We ran PBEsol ΔSCF on r²SCAN+rVV10 geometries on a Cl atom (bonded to Si of the surface) of reacted HCl (split into Cl (on Si) and H (on N)) on clean β-Si3N4(10-10) surface (adsorbed at an areal density of 0.76/nm²) (remark: its lab check passed, but had no case like this; other products may be lower) and found that its core-level Cl 2p3/2 binding energy (from the vacuum level of the adsorbate-free surface, calibrated to one measured line) is 205.43 eV.